Computed values

We ran rev-vdW-DF2 on Co substituting for Fe in FeNbSe4 in P-6m2 (1 in 4) and found that its energy of substitution is 0.21 eV.
When cubic Pb2AlTaO6 in Fm-3m is calculated with PBEsol, the max. Γ phonon freq. (computed cell) is 826.1 cm⁻¹, the Poisson's ratio from the Hill-averaged bulk and shear moduli is 0.279, the isotropic aggregate V_P is 5.664 km/s, the transverse elastic wave velocity in the polycrystal is 3.136 km/s and the elastic-constant Debye temperature T_D is 454.3 K.
When the (11-20) surface plane of hexagonal TaMoC2 in P-6m2 (film thickness 8.8 Å) is calculated with LDA, the surface energy is 3.48 J m-2.
We ran MACE-MPA-0 (machine-learned potential) on MgHg3S2O2 in P3m1 and found that its formation enthalpy is -0.60 eV per atom.